Formula & Method & Remark & Binding energy of the free neutral atom to the sheet (positive if bound) [eV] \\
\hline
atomic chlorine adsorbed on suspended monolayer 2H-WS$_{2}$ subjected to 4% equibiaxial tension & hybrid DFT (HSE06) & not checked against measurements & 0.53 \\
intralayer Se interstitial in freestanding monolayer 2H-WSe$_{2}$ under 4% biaxial tensile strain & rev-vdW-DF2 & the same atoms are lower as another defect; not checked against measurements & -0.94 \\
free-standing h-BN monolayer with an Zr adatom & hybrid DFT (HSE06) & not checked against measurements & 0.69 \\
Si adatom on freestanding monolayer 1T-HfS$_{2}$ & rev-vdW-DF2 & depends on the cell's size; a carrier spreads over the cell; not checked against measurements & 2.73 \\
Mo adatom on free-standing monolayer MoSi$_{2}$N$_{4}$ & r2SCAN+rVV10 & not checked against measurements & 0.27 \\